{"compound": "platinum sulfide PtS₂", "space_group": "P3̄m1, No. 164", "system": "freestanding sheet, 2-layer", "method": "GGA-PBEsol", "calculated smallest direct gap [eV]": 1.232}